| crystal | symmetry | system | method | remark | result |
|---|---|---|---|---|---|
| Ir16NiPt | C2/m | - | HSE | - | calculated band gap Eg 0.00 eV |
| ScNbPd6 | P4/mmm | - | MS1 | - | DOS near EF (about ±0.4 eV) 0.400 states/eV per atom |
| MgYSc | P4/nmm | (100) surface, 6.7 Å film | r²SCAN | - | γ_surf 1.09 J/m2 |
| Pt2GeSi | Pmc21 | (100) surface, 9.1 Å film | r²SCAN | - | WF 4.93 eV |
| PtNi8 | I4/mmm | - | MEAM (force field) | - | cell volume per atom 11.4 A^3/atom |
| ScHfP2 | I41/amd | - | MS-PBEl | - | DOS near EF (about ±0.4 eV) 0.306 states/eV per atom |
| WMoCr | P4/nmm | (100) surface, 9.1-Å-thick slab | HSE | doubtful: it includes the strain energy of another functional's geometry | γ_surf 3.81 J/m2 |
| Zr4CN3 | P4/mmm | (110) surface, 4.6-Å-thick slab | r²SCAN | - | WF 2.52 eV |
| Nb2W2S5Te3 | Cm | P_S (site 2 of 5), site fraction 1/10 | HSE06+D3(BJ) | doubtful: the cells may differ in a second way, such as a distortion that only some of them made, so their differences needn't come from the stated change | DOS near EF (about ±0.4 eV) 0.323 states/eV per atom |
| NaMgIrH6 | F-43m | neutral Na_Mg, supercell of 36 atoms | r²SCAN | - | total spin moment ms of the cell 1 μB; highest spin moment of any atom 0.132 μB |
| PdCu2Sn2 | P-6m2 | (11-20) surface, 6.6 Å film | optB88-vdW | - | calculated band gap Eg 0.00 eV |
| Sr2ScRuO6 | C2/m | neutral Sc_Sr, supercell of 30 atoms | r²SCAN | not the ground state; doubtful | total spin moment ms of the cell 8 μB |
| NaTaN2 | I-42d | - | GGA-PBEsol | - | lattice parameter a 5.326 Å; unit-cell parameter c 8.789 Å; density ρ 6.181 g/cm³; avg. NN distance rNN 2.074 Å; mean interatomic distance between sodium and its 4 nearest neighbouring atoms 2.481 Å |
| Hf2MnIr2NiAl2 | P-4m2 | - | r²SCAN | - | DOS near EF (about ±0.4 eV) 0.499 states/eV per atom |
| ScTaN2O | Ima2 | - | HSE | - | calculated band gap Eg 1.62 eV |
| orthorhombic caesium permanganate | - | (001) surface, 4.0-Å-thick slab | HSE | - | avg. NN distance rNN 1.833 Å; extent of the slab's atomic coordinates along the surface normal 2.385 Å; separation of the closest pair of atoms 1.577 Å |
| Ti2ZrS3Se3 | R3 | - | HSE06+D3 | - | density ρ 4.360 g/cm³; avg. NN distance rNN 2.475 Å; lattice parameter a 6.146 Å; unit-cell parameter c 18.17 Å; mean interatomic distance between titanium and its 6 nearest neighbouring atoms 2.487 Å |
| MoCo2 | P63/mmc | - | MACE-MPA-0 (machine-learned potential) | - | lowest optical phonon frequency at Γ (imaginary shown as negative) 68.91 cm-1 |
| Cu6SnWSe8 | F-43m | Mn substituting for Cu, 1 in 24 | BEEF-vdW | - | total spin moment ms of the cell 4 μB; highest spin moment of any atom 3.721 μB |
| TiNb2Mo3 | P4/mmm | (110) surface, 6.7 Å film | BEEF-vdW | - | WF 4.76 eV |
| LiCa2Y3S6 | C2/m | - | HSE | - | speed of sound (longitudinal, polycrystalline) 6.092 km s⁻¹; polycrystalline transverse sound velocity 3.615 km s⁻¹; θD from elastic constants 430.0 K |
| Mg3IrCu2 | P-3m1 | (10-10) surface, 3.8-Å-thick slab | r²SCAN | doubtful | DOS near EF (about ±0.2 eV) 0.301 states/eV per atom |
| MnZnTi2O6 | R3 | neutral Zn-on-Ti antisite (site 2 of 2), 40-atom cell, from the pure elements | HSE | doubtful: it includes the strain energy of another functional's geometry | formation energy E_f 6.28 eV |
| Fe5Co2Pt2Ni | P4mm | (110) surface, 3.8-Å-thick slab | GGA-PBEsol | - | WF 4.97 eV |
| AgCdGaTe3 | Cm | - | MACE-MPA-0+D3(BJ) (machine-learned potential) | - | incompressibility 42 GPa |
| TiMoSe4 | Cm | - | vdW-DF-cx | - | DOS near EF (about ±0.4 eV) 0.625 states/eV per atom |
| TiAl3-type TaPd3 | - | Sc_Pd (site 1 of 2), site fraction 1/27 | r²SCAN | - | substitutional energy 0.73 eV |
| IrRh3 | Pmmm | (110) surface, 6.6-Å-thick slab | SOGGA | - | DOS near EF (about ±0.2 eV) 1.537 states/eV per atom |
| Pd2Te2SeS | P3m1 | - | r²SCAN+D3(BJ) | - | formation enthalpy -0.33 eV atom⁻¹ |
| Mg2Au3Cu | Cmmm | (010) surface, 20.2-Å-thick slab | GGA-PBEsol | - | WF 4.35 eV |
| MgCd2Te3 | Cm | neutral v_Te (site 5 of 6), vs. pure elements, 36 atoms/cell | PET-OMat-S (machine-learned potential) | - | formation energy E_f 2.69 eV |
| SnGe4SiN8 | F-43m | - | SevenNet-l3i5 (machine-learned potential) | - | formation enthalpy -0.03 eV atom⁻¹ |